Formula & Symmetry & Theory & Remark & Alloy formation enthalpy from the Cmmm parent compounds PbSn3Se4 and PbSn3S4 [meV per atom] \\
\hline
PbS2Se2Sn3 & #65 & LDA (VWN) & doubtful: it includes the strain energy of another functional's geometry & 17.34 \\